Calculated properties

formula	case	method	remark	E_form per adsorbate (mean, 9.4 nm⁻², reference states BH₃(g), H₂(g)) [eV]
B adlayer on the Co(0001) surface	surface cell area 0.85 nm²	rev-vdW-DF2	not checked against measurements; may be far too high, as forms that rebuild the surface were set aside	-1.13